Computed values

formula & symmetry & system & theory & remark & result \\
\hline
rhombohedral LaAlO3 & R-3c & Hf on Al's site next to N on O's site, charge +2, atom: Hf with 5 O at 2.01 to 2.03 Å and 1 N at 2.13 Å, part of the defect & r2SCAN ΔSCF & such values missed their lab check, which had only other elements; the frozen core may make Hf's shifts 10 to 20% too large & Hf 4f core-level binding energy shift relative to substitutional Hf on the Al site in charge state +1 0.22 eV; Hf 4f BE shift due to initial-state effects, relative to the Hf-on-Al defect at q = +1 0.34 eV; final-state contribution to the Hf 4f core-level shift relative to Hf on the Al site in charge state +1 -0.12 eV \\
interface model of orthorhombic Hf$_{0.5}$Zr$_{0.5}$O$_{2}$(100) on a-SiO$_{2}$ & - & Hf atom (bonded to 6 O at 1.96 to 2.81 Å and 1 H at 1.99 Å; bonded to the added H; 1.2 Å into the orthorhombic Hf0.5Zr0.5O2 from the interface) at an O vacancy with added 2 H (charge +2; 0.7 Å into the amorphous SiO2 from the interface) in a stack & HSE06 ΔSCF & atoms' shifts narrowly missed their lab check; one small model of the interface; the alloy is an ordered stand-in; includes a wider rearrangement of the stack; the frozen core made Hf's shifts 21% too large in test molecules & Hf 4f core-level shift from the average line within undefected orthorhombic-phase Hf$_{0.5}$Zr$_{0.5}$O$_{2}$ 0.17 eV \\
cubic Y$_{2}$O$_{3}$ & - & Ge$_\text{Y}$-Hf$_\text{Y}$ complex, charge -2, on the Y site with 6 O at 2.28 Å and the Y site with 6 O at 2.25 to 2.33 Å, atom: Hf with 6 O at 1.97 to 2.22 Å, part of the defect & HSE06 ΔSCF on r2SCAN geometries & such values missed their lab check, which had only other elements; the frozen core may make Hf's shifts 10 to 20% too large & Hf 4f core-level binding energy shift relative to substitutional Hf on the Y site in charge state +1 -1.28 eV \\
HfO$_{2}$ on SiO$_{2}$ (both amorphous) & - & Hf atom (bonded to 1 H at 1.90 Å and 6 O at 1.98 to 2.50 Å; bonded to the added H; 3.5 Å into the amorphous HfO2 from the interface) at interstitial H (charge -1; 2.9 Å into the amorphous HfO2 from the interface) in a stack & r2SCAN ΔSCF on HSE06 geometries & atoms' shifts narrowly missed their lab check; one small model of the interface; includes a wider rearrangement of the stack; the frozen core made Hf's shifts 21% too large in test molecules & Hf 4f BE shift vs. the same atom without the defect -0.46 eV \\
2H-AlN & - & Hf$_\text{Al}$-N$_\text{i}$ complex, charge -2, atom: Hf with 5 N at 2.07 to 2.12 Å, part of the defect & r2SCAN ΔSCF & such values missed their lab check, which had only other elements; the frozen core may make Hf's shifts 10 to 20% too large & Hf 4f core-level binding energy shift relative to substitutional Hf on the Al site in charge state +1 -2.36 eV; Hf 4f BE shift due to initial-state effects, relative to the Hf-on-Al defect at q = +1 -2.22 eV; final-state contribution to the Hf 4f core-level shift relative to Hf on the Al site in charge state +1 -0.14 eV \\
monoclinic HfO$_{2}$ & - & S$_\text{O}$-v$_\text{O}$ complex, charge -2, on the O site with 3 Hf at 2.04 to 2.14 Å, atom: Hf with 5 O at 2.08 to 2.24 Å and 1 S at 2.41 Å, 2.1 Å from the defect & HSE06 ΔSCF on r2SCAN geometries & such values missed their lab check, which had only other elements; the frozen core may make Hf's shifts 10 to 20% too large; less sure, as charge may have moved towards the hole & Hf 4f core-electron binding energy shift (ΔCEBE) relative to the pristine lattice -2.19 eV \\
Si(110)/SiO$_{2}$/HfO$_{2}$ stack & - & Hf atom (bonded to 6 O at 1.96 to 2.15 Å; 5.2 Å from the defect's centre; 1.3 Å into the amorphous HfO2 from the SiO2/HfO2 interface nearest the channel's lower face) at interstitial H (charge +1; 0.2 Å into the amorphous SiO2 from the SiO2/HfO2 interface nearest the channel's lower face) in a stack & PBEsol ΔSCF on HSE06 geometries & atoms' shifts narrowly missed their lab check; one small model of the interface; without the defect, a final state kept from drawing electrons into an empty level; a final state kept from drawing electrons into an empty level; the frozen core made Hf's shifts 21% too large in test molecules & Hf 4f BE shift vs. the same atom without the defect 0.00 eV; ΔE$_{B}$^initial(Hf 4f) vs. the same atom without the defect 0.00 eV; contribution of final-state screening to the hafnium 4f XPS shift compared with the same atom without the defect 0.00 eV \\
amorphous HfO$_{2}$ film on a monolayer of WSe$_{2}$ & - & Hf atom (bonded to 4 O at 1.94 to 2.01 Å and 1 Se at 3.15 Å; 4.6 Å from the defect's centre; 1.4 Å into the amorphous HfO2 from the interface) at an O vacancy with added H (charge +3; 0.9 Å into the amorphous HfO2 from the interface) in a stack & HSE06 ΔSCF on HSE06+D3(BJ) geometries & atoms' shifts narrowly missed their lab check; one small model of the interface; includes a wider rearrangement of the stack; an unsure alignment; atoms move off their sites; the passivant doesn't stay bonded at the defect; the frozen core made Hf's shifts 21% too large in test molecules & Hf 4f BE shift (reference: mean peak position inside the amorphous HfO$_{2}$, defect absent) 0.40 eV \\
HfO$_{2}$ on InGaZnO$_{4}$ (both amorphous) & - & Hf atom (bonded to 5 O at 1.98 to 2.17 Å and 1 F at 2.72 Å; bonded to the added F; 0.9 Å into the amorphous HfO2 from the interface) at an O vacancy with added F (charge +1; 0.9 Å into the amorphous InGaZnO4 from the interface) in a stack & HSE06 ΔSCF & atoms' shifts narrowly missed their lab check; one small model of the interface; includes a wider rearrangement of the stack; the frozen core made Hf's shifts 21% too large in test molecules & Hf 4f BE shift vs. the same atom without the defect -0.31 eV \\
ordered Hf$_{0.5}$Zr$_{0.5}$O$_{2}$ & #7 & La$_\text{Hf}$-N$_\text{O}$ complex, polar orthorhombic phase, Hf and Zr in alternate (001) planes, charge +2, on the O site with 2 Hf at 2.12 to 2.24 Å and 2 Zr at 2.15 to 2.26 Å, atom: Hf with 7 O at 1.96 to 2.80 Å and 1 N at 2.13 Å, 2.1 Å from the defect & HSE06 ΔSCF on r2SCAN geometries & such values missed their lab check, which had only other elements; the frozen core may make Hf's shifts 10 to 20% too large & Hf 4f core-electron binding energy shift (ΔCEBE) relative to the pristine lattice 0.04 eV \\
amorphous HfO2 on monolayer WS2 & - & Hf atom (bonded to 5 O at 1.90 to 2.12 Å; 2.2 Å from the defect's centre; 5.2 Å into the amorphous HfO2 from the interface) at an O vacancy (charge +2; 3.2 Å into the amorphous HfO2 from the interface) in a stack & HSE06 ΔSCF on HSE06+D3(BJ) geometries & atoms' shifts narrowly missed their lab check; one small model of the interface; the frozen core made Hf's shifts 21% too large in test molecules & Hf 4f BE shift vs. the same atom without the defect 0.85 eV \\
TiN(001)/monoclinic HfO$_{2}$(010)/TiN(001) capacitor with excess oxygen (7.5 atoms/nm²) & - & Hf atom (bonded to 6 O at 2.06 to 2.19 Å; 2.5 Å from the defect's centre; 3.0 Å into the monoclinic HfO2(010) from the electrode's outer plane) at C on O's site (1.0 Å outside the electrode's outer plane) in a stack & LAK ΔSCF on r2SCAN geometries & atoms' shifts narrowly missed their lab check; one small model of the interface; includes a wider rearrangement of the stack; atoms move off their sites; the shift's zero is unsure by a few tenths of an eV; the frozen core made Hf's shifts 21% too large in test molecules & Hf 4f binding energy shift referenced to the average in defect-free monoclinic HfO$_{2}$(010) at 3–5.5 Å from the metal -0.17 eV \\
bixbyite In$_{2}$O$_{3}$ & #206 & Hf$_\text{In}$-Zn$_\text{In}$ complex, charge 0, on the In site with 6 O at 2.13 to 2.23 Å and the In site with 6 O at 2.18 Å, atom: Hf with 6 O at 2.03 to 2.19 Å, part of the defect & r2SCAN ΔSCF & such values missed their lab check, which had only other elements; the frozen core may make Hf's shifts 10 to 20% too large & Hf 4f core-level binding energy shift relative to substitutional Hf on the In site in charge state +1 -0.49 eV; Hf 4f BE shift due to initial-state effects, relative to the Hf-on-In defect at q = +1 -0.48 eV; final-state contribution to the Hf 4f core-level shift relative to Hf on the In site in charge state +1 -0.01 eV \\
m-HfO$_{2}$(010) between two W(110) contacts (5.6 extra O/nm²) & - & Hf atom (bonded to 6 O at 2.06 to 2.25 Å and 1 H at 2.15 Å; bonded to the added H; 2.7 Å into the monoclinic HfO2(010) from the electrode's outer plane) at interstitial H (1.3 Å outside the electrode's outer plane) in a stack & r2SCAN ΔSCF & atoms' shifts narrowly missed their lab check; one small model of the interface; without the defect, a final state screened by an electron from the metal, up to 1 eV under the poorly screened one; a final state screened by an electron from the metal, up to 1 eV under the poorly screened one; the frozen core made Hf's shifts 21% too large in test molecules & Hf 4f BE shift vs. the same atom without the defect 0.19 eV \\
monoclinic HfO2(010) between Mo(110) electrodes with 5.6 more O per nm² & - & Hf atom (bonded to 7 O at 1.97 to 2.34 Å; bonded to the added O; 2.8 Å into the monoclinic HfO2(010) from the electrode's outer plane) at interstitial O (3.8 Å into the monoclinic HfO2(010) from the electrode's outer plane) in a stack & LAK ΔSCF on r2SCAN geometries & atoms' shifts narrowly missed their lab check; one small model of the interface; includes a wider rearrangement of the stack; atoms move off their sites; a final state screened by an electron from the metal, up to 1 eV under the poorly screened one; the shift's zero is unsure by a few tenths of an eV; the frozen core made Hf's shifts 21% too large in test molecules & Hf 4f binding energy shift referenced to the average in defect-free monoclinic HfO$_{2}$(010) at 3–5.5 Å from the metal -0.36 eV \\
HfO$_{2}$ on Al$_{2}$O$_{3}$ (both amorphous) & - & Hf atom (bonded to 6 O at 1.95 to 2.29 Å; 2.4 Å from the defect's centre; 3.5 Å into the amorphous HfO2 from the interface) at an O vacancy (charge +2; 5.1 Å into the amorphous HfO2 from the interface) in a stack & r2SCAN ΔSCF on HSE06 geometries & atoms' shifts narrowly missed their lab check; one small model of the interface; includes a wider rearrangement of the stack; the frozen core made Hf's shifts 21% too large in test molecules & Hf 4f BE shift vs. the same atom without the defect 0.47 eV \\
alpha-Al2O3 & R-3c & Hf on Al's site next to Zr on Al's site, charge 0, atom: Hf with 6 O at 2.06 to 2.15 Å and 1 Zr at 2.60 Å, part of the defect & HSE06 ΔSCF on r2SCAN geometries & such values missed their lab check, which had only other elements; the frozen core may make Hf's shifts 10 to 20% too large; less sure, as charge may have moved towards the hole & Hf 4f core-level binding energy shift relative to substitutional Hf on the Al site in charge state +1 -2.93 eV \\
orthorhombic Hf0.5Zr0.5O2 between TiN(111) electrodes with 5.6 more O per nm² & - & Hf atom (bonded to 6 O at 2.01 to 2.31 Å and 1 F at 2.08 Å; bonded to the added F; 2.7 Å into the orthorhombic Hf0.5Zr0.5O2 from the electrode's outer plane that the polarization points towards) at F on O's site (3.8 Å into the orthorhombic Hf0.5Zr0.5O2 from the electrode's outer plane that the polarization points towards) in a stack & r2SCAN ΔSCF & atoms' shifts narrowly missed their lab check; one small model of the interface; the oxide has a head-to-head domain wall; without the defect, a final state screened by an electron from the metal, up to 1 eV under the poorly screened one; a final state screened by an electron from the metal, up to 1 eV under the poorly screened one; the frozen core made Hf's shifts 21% too large in test molecules & Hf 4f BE shift vs. the same atom without the defect -0.08 eV \\
HfO$_{2}$ on In$_{3}$GaZn$_{2}$O$_{8}$ (both amorphous) & - & Hf atom (bonded to 6 O at 1.96 to 2.41 Å; 2.1 Å from the defect's centre; 5.2 Å into the amorphous HfO2 from the other interface) at an O vacancy (charge 0; 5.5 Å into the amorphous HfO2 from the interface) in a stack & r2SCAN ΔSCF on HSE06 geometries & atoms' shifts narrowly missed their lab check; one small model of the interface; the frozen core made Hf's shifts 21% too large in test molecules & Hf 4f BE shift (reference: mean peak position inside the amorphous HfO$_{2}$, defect absent) -1.03 eV \\
amorphous HfO$_{2}$ film on a monolayer of MoS$_{2}$ & - & Hf atom (bonded to 5 O at 1.94 to 2.55 Å and 1 S at 2.92 Å; 2.0 Å from the defect's centre; 1.4 Å into the amorphous HfO2 from the interface) at an O dangling bond (backed by two Hf) (charge -1; 1.2 Å into the amorphous HfO2 from the interface) in a stack & r2SCAN ΔSCF on HSE06+D3(BJ) geometries & atoms' shifts narrowly missed their lab check; one small model of the interface; the frozen core made Hf's shifts 21% too large in test molecules & Hf 4f BE shift (reference: mean peak position inside the amorphous HfO$_{2}$, defect absent) -0.85 eV \\
hexagonal La2O3 & P-3m1 & Hf on La's site next to a vacancy of O, charge +1, on the O site with 6 La at 2.73 Å, atom: Hf with 5 O at 2.04 to 2.20 Å, part of the defect & r2SCAN ΔSCF & such values missed their lab check, which had only other elements; the frozen core may make Hf's shifts 10 to 20% too large; less sure, as charge may have moved towards the hole & Hf 4f core-level binding energy shift relative to substitutional Hf on the La site in charge state +1 -0.53 eV; final-state contribution to the Hf 4f core-level shift relative to Hf on the La site in charge state +1 -0.53 eV \\
HfO$_{2}$ on (001)-oriented Si & - & Hf atom (bonded to 5 O at 2.02 to 2.18 Å; 2.1 Å from the defect's centre; 2.5 Å into the amorphous HfO2 from the interface) at an O vacancy (charge 0; 2.7 Å into the amorphous HfO2 from the interface) in a stack & r2SCAN ΔSCF on HSE06 geometries & atoms' shifts narrowly missed their lab check; one small model of the interface; the frozen core made Hf's shifts 21% too large in test molecules & Hf 4f BE shift (reference: mean peak position inside the amorphous HfO$_{2}$, defect absent) -0.63 eV \\